First-principles data

We ran r²SCAN+SOC on a neutral zirconium-on-iridium antisite (Zr(Ir)) in CaZrIr2 (P4/mmm, #123) (32-site supercell, all Δμ = 0 relative to the elemental phases) and found that its E_form is 2.55 eV.

When a neutral phosphorus vacancy defect (Vac(P)) (site 1 of 3) in Y2RuNi3P4 (P-4m2, #115) (30-site supercell, all Δμ = 0 relative to the elemental phases) is calculated with SOGGA11 (remark: doubtful: it includes the strain energy of another functional's geometry), the E_form is 0.56 eV.

We ran HSE06 on a neutral phosphorus-on-platinum antisite (P(Pt)) (next to 3 Sb) in La2Pt2SbP (P3m1, #156) (24-site supercell, all Δμ = 0 relative to the elemental phases) (remark: doubtful: it includes the strain energy of another functional's geometry) and found that its E_form is 2.21 eV.

We ran PET-OMat-S (machine-learned potential) on a neutral Ga interstitial in Ba2GaSi3 (Fmmm) (24-atom cell, from the pure elements) and found that its E_form is 2.80 eV.

We ran HSE06 on a neutral Sc vacancy (site 3 of 3) in Sc5PS4 (Immm) (30-atom cell, from the pure elements) (remark: doubtful: it includes the strain energy of another functional's geometry) and found that its E_form is 1.77 eV.

We ran SG4 on a neutral selenium-on-mercury antisite (Se(Hg)) (site 2 of 2) in Hg2Zn3Se5 (Cm, #8) (30-site supercell, all Δμ = 0 relative to the elemental phases) (remark: doubtful: it includes the strain energy of another functional's geometry) and found that its E_form is 1.45 eV.

When a neutral germanium-on-silicon antisite (Ge(Si)) (site 6 of 9) in Sn2GeSi9 (P1, #1) (24-site supercell, all Δμ = 0 relative to the elemental phases) is calculated with r²SCAN-L (remark: doubtful: it includes the strain energy of another functional's geometry), the E_form is -0.01 eV.

When a neutral indium-on-gold antisite (In(Au)) in Pd2Au3AgIn3 (P-62m, #189) (27-site supercell, all Δμ = 0 relative to the elemental phases) is calculated with PBEsol (remark: doubtful), the E_form is -0.09 eV.

We ran LDA on a neutral In vacancy (site 2 of 2) in InGaAl2N4 (P3m1) (48-atom cell, from the pure elements) (remark: doubtful: it includes the strain energy of another functional's geometry) and found that its E_form is 6.19 eV.

When a neutral vanadium-on-gold antisite in V2NiAu (P4/mmm, #123) (32-site supercell, all Δμ = 0 relative to the elemental phases) is calculated with PBEsol, the E_form is 0.48 eV.

When a neutral native sodium interstitial (Na(i)) in Rb3NaBe2F8 (P-3m1, #164) (28-site supercell, all Δμ = 0 relative to the elemental phases) is calculated with r2SCAN, the E_form is 2.78 eV.

When a neutral tellurium vacancy defect (Vac(Te)) (site 1 of 2) in La6GeP2Te3 (P-1, #2) (36-site supercell, all Δμ = 0 relative to the elemental phases) is calculated with r²SCAN+SOC (remark: doubtful: it includes the strain energy of another functional's geometry), the E_form is 4.39 eV.

We ran vdW-DF-cx on neutral interstitial hydrogen (H(i)) in Rb2Ba3Cu2Sb2S10 (C2/m, #12) (38-site supercell, all Δμ = 0 relative to the elemental phases) (remark: doubtful: it includes the strain energy of another functional's geometry) and found that its E_form is 0.45 eV.

We ran r²SCAN+SOC on a neutral native tellurium interstitial (Te(i)) in Cd5Zn2Te7 (R3m, #160) (42-site supercell, all Δμ = 0 relative to the elemental phases) (remark: doubtful: it includes the strain energy of another functional's geometry) and found that its E_form is 1.55 eV.

We ran PBEsol on a neutral Cs vacancy in Cs2GeAs2 (Ibam) (30-atom cell, from the pure elements) and found that its E_form is 1.95 eV.

When a neutral barium vacancy defect (Vac(Ba)) (site 1 of 3) in Ba5Ga2Sb (Fmmm, #69) (32-site supercell, all Δμ = 0 relative to the elemental phases) is calculated with LDA (remark: doubtful: it includes the strain energy of another functional's geometry), the E_form is 1.51 eV.

We ran PBEsol on a neutral Ag-on-In antisite in AgInBi (F-43m) (24-atom cell, from the pure elements) (remark: doubtful) and found that its E_form is 0.30 eV.

We ran PBEsol on a neutral arsenic vacancy defect (Vac(As)) in La2PAs (P4/mmm, #123) (32-site supercell, all Δμ = 0 relative to the elemental phases) and found that its E_form is 3.02 eV.

When a neutral cobalt-on-silicon antisite (Co(Si)) in TaCoSi (Pnma, #62) (24-site supercell, all Δμ = 0 relative to the elemental phases) is calculated with HSE06 (remark: doubtful: it includes the strain energy of another functional's geometry), the E_form is 3.55 eV.

When a neutral Se vacancy (next to 2 Pt and 1 Te) in a sheet of PtTeSe4 (36-atom cell, from the pure elements) is calculated with r2SCAN, the E_form is 1.27 eV.

We ran r²SCAN+D3(BJ)-ATM on a neutral native nitrogen interstitial (N(i)) in Ta2Nb2VN5 (P-6m2, #187) (40-site supercell, all Δμ = 0 relative to the elemental phases) and found that its E_form is 4.14 eV.

When neutral interstitial hydrogen (H(i)) in Hf2N (Pnnm, #58) (24-atom cell, N-rich growth conditions) is calculated with r2SCAN, the E_form is -0.54 eV.

When a neutral iron-on-palladium antisite (Fe(Pd)) in Fe2PtPdNi4 (P4/mmm, #123) (32-site supercell, all Δμ = 0 relative to the elemental phases) is calculated with r2SCAN, the E_form is 0.18 eV.

We ran HSE06 on a neutral N vacancy (site 1 of 2) in Hf5CN4 (I4/mmm) (50-atom cell, from the pure elements) (remark: doubtful: it includes the strain energy of another functional's geometry) and found that its E_form is 3.48 eV.